Simulation summary

With GGA-PBE, we obtain for trigonal In3PSb2 [No. 156] an enthalpy of formation of -0.1 eV per atom.

With PBE+D2, we obtain for cubic Si4GeC3 [No. 215] an enthalpy of formation of 0.2 eV per atom.

Calculations on rhombohedral vanadium chromium aluminum oxide VCr2AlO6 [No. 146] with GGA-PBE (remark: not the ground state) yield an enthalpy of formation of -2.2 eV per atom.

Calculations on a free-standing 2D crystal of Pb6SnGeI16 with PBE+D3 (remark: doubtful: it includes the strain energy of another functional's geometry) yield an enthalpy of formation of -0.8 eV per atom.

Calculations on rhombohedral Cs2ZnS2O6 [No. 166] with GGA-PBE (remark: doubtful: it relaxed to a cell whose proportions differ from the given one's by over 8%) yield an enthalpy of formation of -1.5 eV per atom.

Calculations on ZnSiPAs [R3m] with GGA-PBE yield an enthalpy of formation of 0.0 eV per atom.

With GGA-PBE, we obtain for a free-standing 2D crystal of Na2ReBr6 (sodium hexabromorhenate(IV)) (remark: doubtful: it includes the strain energy of another functional's geometry) an enthalpy of formation of -0.9 eV per atom.

Experiment gives In2O3 (cubic, Ia-3) a formation enthalpy of -925.79 kJ/mol (298.15 K). Calculations on In2O3 [Pbcn] with GGA-PBEsol (remark: doubtful: it includes the strain energy of another functional's geometry) yield an enthalpy of formation of -1.6 eV per atom.

With MACE-MPA-0 (machine-learned potential), we obtain for triclinic sodium tin selenide Na2SnSe3 [No. 2] an enthalpy of formation of -0.8 eV per atom.

In the lab, CdTe (F-43m) shows a formation enthalpy of -102.5 kJ/mol, or -0.5312 eV/atom (ZnS type, 298 K). Calculations on CdTe (cadmium(II) telluride) with GGA-PBEsol yield an enthalpy of formation of -0.4 eV per atom.

Calculations on orthorhombic zirconium platinum germanide ZrPtGe2 [No. 31] with r2SCAN meta-GGA (remark: doubtful: it includes the strain energy of another functional's geometry) yield an enthalpy of formation of -0.6 eV per atom.

Calculations on tetragonal hafnium zirconium oxide HfZr4O10 [No. 87] with r2SCAN meta-GGA (remark: doubtful: it includes the strain energy of another functional's geometry) yield an enthalpy of formation of -3.8 eV per atom.